First-principles data

HfO2/SiO2/Si(110), Si atom (bonded to 3 Si at 2.33 to 2.36 Å; 0.0 Å from the defect's centre; 0.4 Å into the Si from the Si/SiO2 interface at the channel's upper face) at a Si dangling bond (backed by three Si, a centre of the Pb family) (charge -1; 0.4 Å into the Si from the Si/SiO2 interface at the channel's upper face) in a stack | PBEsol ΔSCF on HSE06 geometries (remark: atoms' shifts narrowly missed their lab check; one small model of the interface; the frozen core made Si's shifts 12% too large in test molecules) | XPS binding-energy shift of Si 2p from the same atom's defect-free value -1.21 eV | Si 2p ΔBE, initial-state part (with defect minus without, same atom) -0.95 eV | final-state contribution to the Si 2p core-level shift relative to the same atom without the defect -0.26 eV
tetragonal V5Si3 | optB88-vdW//rev-vdW-DF2 (remark: not checked against measurements) | Gibbs formation energy at 200 °C, harmonic phonons -0.467 eV atom⁻¹ | Gibbs formation energy at 300 °C, harmonic phonons -0.461 eV atom⁻¹ | Gibbs formation energy at 400 °C, harmonic phonons -0.455 eV atom⁻¹